| crystal | system | functional | remark | nuclear quadrupole coupling constant C_Q of ⁶⁷Zn [MHz] |
|---|---|---|---|---|
| low-density amorphous InGaZnO4 (5.53 g/cm³) | Zn atom (bonded to 4 O; 3.43 Å from the defect) at an O vacancy holding two H (charge 0; as two H on metals; the missing O was bonded to 1 In, 1 Ga and 1 Zn; nearest metals Zn at 2.6 Å, In at 2.6 Å, Ga at 2.7 Å, Zn at 2.9 Å and Zn at 3.2 Å) | LAK on r²SCAN geometries | such values missed their lab check; a learned potential made the glass | -5.7 |